Calculated properties

crystal; space group; system; theory; distance from the N defect atom to the nearest Cu site of the perfect lattice [Å]
monoclinic CuAl; C2/m; N at a vacancy of Cu near Cu on Al's site, replacing one 4i Al atom whose nearest neighbor is Cu at 2.50 Å, cell with β = 125°; DFT-r2SCAN; 1.41